First-principles data

According to PBEsol ΔSCF on r²SCAN+rVV10 geometries, an O atom (bonded to C, and to Zn of the surface) of intact adsorbed Mo(CO)6 on bare, unpassivated amorphous InGaZnO4 (0.86 nm⁻² coverage) (remark: not checked against measurements; one small patch, and a learned potential made the glass) has a core-level O 1s binding-energy shift (relative to O bonded to C in gaseous hexacarbonylmolybdenum) of -0.19 eV.